Computed values

Task: estimate the PBE result for Cd5PbS2Se4 in #8.
Answer: theoretical smallest direct gap 1.312 eV

Task: estimate the PBE+D3(BJ) result for InTe (indium monotelluride) in #12 (remark: without LO-TO splitting).
Answer: highest zone-center phonon frequency 181 cm⁻¹

Task: estimate the LDA result for Ga3Sc2Y3N8 in #8 (remark: doubtful: it includes the strain energy of another functional's geometry).
Answer: formation energy -1.4 eV per atom

Q: What does AM05 give for CsCl-type cobalt aluminide (ε_biax = +1% in the (110) plane)?
A: The lowest optical phonon at the zone centre (negative if imaginary) is 326.3 cm⁻¹.

Q: What does rev-vdW-DF2 give for HfTa2NbSi4 in Pmm2 (remark: doubtful: it includes the strain energy of another functional's geometry)?
A: The formation energy is -0.3 eV per atom.

Task: estimate the LDA result for Zn5Ge in #155 (remark: doubtful: it includes the strain energy of another functional's geometry).
Answer: formation energy 0.2 eV per atom

Q: What does PET-OMat-S (machine-learned potential) give for PtAuSn2 in P-3m1?
A: The shear modulus (Hill average) is 21.27 GPa, the Young's modulus (Hill average) is 59.18 GPa, the elastic constant C11 is 107.5 GPa, the elastic constant C12 is 77.63 GPa, the elastic constant C13 is 74.19 GPa and the elastic constant C33 is 158.8 GPa.

Q: What does PBEsol give for CaS3 (calcium trisulfide) in #25 (remark: doubtful)?
A: The density of states within about 0.2 eV of the Fermi level is 0.150 states/eV per atom and the mean Fermi velocity is 13.80 10⁵ m/s.